[DFT-PBEsol] AlVC₂ in #186, (101̄0)-oriented surface, 11.4-Å-thick slab: average nearest-neighbor distance = 1.925 angstrom, slab thickness between the outermost nuclei = 10.12 angstrom, shortest interatomic distance = 1.843 angstrom
[DFT-PBEsol] ordered PbTe₀.₇₅Se₀.₂₅, atomically thin sheet: E_vac − E_CBM = 3.58 eV
[PET-MAD-S 1.6 (machine-learned potential)] ZnCd3Se2STe in Pm: G_VRH = 18.07 GPa, E_VRH = 48.29 GPa, highest Gamma-point phonon wavenumber of the calculated cell = 285.0 cm^-1, ΔE_mix vs. Pmm2 Cd₄Se₂STe and Pmm2 Zn₄Se₂STe = 6.135 meV/atom, Hill-averaged Poisson ratio = 0.336, speed of sound (longitudinal, polycrystalline) = 3.683 km/s
[WC] Cu₂MnSn in #63, (001)-oriented surface, 4.3-Å-thick slab (remark: doubtful): electron spin polarization in an energy window around EF = 9.79 %
[DFT (LDA)] SbFeO3 in R3m, neutral Sb vacancy, 30-atom cell: calculated gap between the highest occupied and lowest unoccupied levels = 0.000 eV
[WC] WP in I41md, (110) surface, 6.8 Å film: work function φ = 4.50 eV
[DFT-PBEsol] WHfTi₂O₈ in #3: electronic density of states near the Fermi level (within about 0.4 eV) = 0.456 states/eV per atom, electron spin polarization in an energy window around EF = 49.24 %, largest single-site spin moment (m_max) = 0.667 μB, ΔE_mix vs. C222 WTi₃O₈ and C222 WHf₃O₈ = -8.043 meV/atom
[PBE+U] Hf2TiVO8 in P1: largest single-site spin moment (m_max) = 0.996 μB
[r2SCAN+D3(BJ)] Cd₈Zn₈SbSe₁₁Te₄ in #42 (remark: doubtful): largest single-site spin moment (m_max) = 0.036 μB
[DFT-PBEsol] TiN (titanium nitride), (110)-oriented surface, 5.9-Å-thick slab: work function φ = 3.33 eV [measured: TiN (Fm-3m): work function 3.74 eV (approximate value)]
[DFT-PBEsol] RuPtO₄ in #65, Cl-on-O substitution (next to 1 Pt and 2 Ru), 1 in every 16 substituted: electronic density of states near the Fermi level (within about 0.4 eV) = 0.573 states/eV per atom
[DFT-PBE] TiSiO₄ (titanium orthosilicate) in #31, (100)-oriented surface, 5.6-Å-thick slab (remark: doubtful: a label or description may not fit the structure that was computed): valence band maximum below the vacuum level = 7.92 eV
[DFT (LDA)] In₂AlAs₂Sb in #44, (100)-oriented surface, 8.5-Å-thick slab: valence band maximum below the vacuum level = 5.04 eV
[DFT (r2SCAN)] Th₂Ga in #140, Si-on-Ga substitution, 1 in every 8 substituted: electronic density of states near the Fermi level (within about 0.4 eV) = 0.965 states/eV per atom
[DFT-PBEsol] BaSrTi₂O₆ (BST50) in #8, K-on-Ba substitution, 1 in every 4 substituted (remark: doubtful): cell spin magnetic moment = 0.419 μB, largest single-site spin moment (m_max) = 0.025 μB
[DFT-PBE] Al4As2PSb in Pm: mh* (harmonic average over directions) = 0.237 m_e, G_VRH = 37.73 GPa, E_VRH = 94.71 GPa, highest Gamma-point phonon wavenumber of the calculated cell = 392.3 cm^-1, ΔE_mix vs. Amm2 Al₄As₃Sb and Amm2 Al₄P₃Sb = 2.897 meV/atom, Hill-averaged Poisson ratio = 0.255
[DFT-PBEsol] MgCdZn₂S₄ in #160, (112̄0)-oriented surface, 5.9-Å-thick slab: E_vac − E_CBM = 3.60 eV
[DFT-PBEsol] Ca2In in Pnma, (010) surface, 10.6 Å film: work function φ = 3.17 eV
[DFT (LDA)] ordered WS₀.₅Se₁.₅ in #12, atomically thin sheet, 1L (remark: doubtful): E_vac − E_CBM = 3.66 eV
[DFT-PBE] ordered ZnS₀.₈Se₀.₂ in #8: unit-cell edge length a = 6.737 angstrom, b-axis lattice constant = 3.890 angstrom, unit cell dimension c = 16.07 angstrom
[DFT-PBE] SnGe₂ in #164: unit-cell edge length a = 4.292 angstrom, unit cell dimension c = 10.50 angstrom
[PBE+D3(BJ)] InS (indium monosulfide) in #194, atomically thin sheet, layer count 3: energy of cleavage = 0.30 J m⁻²
[DFT (LDA)] CuAl2-type Ta₂Ni, (101)-oriented surface, 7.5-Å-thick slab: average nearest-neighbor distance = 2.486 angstrom, slab thickness between the outermost nuclei = 5.938 angstrom, shortest interatomic distance = 2.359 angstrom
[PET-MAD-S 1.6 (machine-learned potential)] TaNb₂C₃ in #164, Sb-on-Nb substitution, 1 in every 8 substituted: ΔE_sub = 5.96 eV
[PET-OMat-S (machine-learned potential)] MnFe₂Ge in #166, neutral Mn vacancy, 32-atom host supercell, chemical potentials taken from the elemental phases: formation energy E_f = 1.69 eV
[DFT (LDA)] NiSi, (001) film, about 11 Å thick, with Al for the outermost Si: work function φ = 4.19 eV
[DFT-PBE] CoPtNi, (001) film, about 13 Å thick ({0001} on the underlying hexagonal axes): unit-cell edge length a = 2.663 angstrom, b-axis lattice constant = 4.460 angstrom, average nearest-neighbor distance = 2.534 angstrom, geometric thickness (center to center of the outermost atoms) = 10.58 angstrom
[MACE-MPA-0 (machine-learned potential)] Sn2ZrTiO6 in R3m: G_VRH = 20.04 GPa, E_VRH = 56.27 GPa, elastic stiffness constant C11 = 179.0 GPa, elastic stiffness constant C12 = 99.66 GPa, elastic stiffness constant C13 = 50.46 GPa, elastic stiffness constant C33 = 138.7 GPa
[DFT-PBEsol] Cs2SiAs2 in Ibam, Sn substituting for As, 25% Sn: unit-cell edge length a = 7.643 angstrom, b-axis lattice constant = 14.73 angstrom, unit cell dimension c = 6.594 angstrom, average distance from the impurity site to the 2 nearest atoms = 2.634 angstrom, lattice volume change on a per-atom basis = 6.116 %
[DFT-PBE] CaB₆ (calcium hexaboride) in #221, (110)-oriented surface, 8.8-Å-thick slab: surface energy σ = 2.95 J m⁻²
[MACE-MPA-0 (machine-learned potential)] PtS2 in Pa-3, (111) surface, 10.1 Å film: surface energy σ = 0.20 J m⁻²
[MACE-MPA-0 (machine-learned potential)] Pd₂Pt₂Si₃Ge in #6: K0 = 156 GPa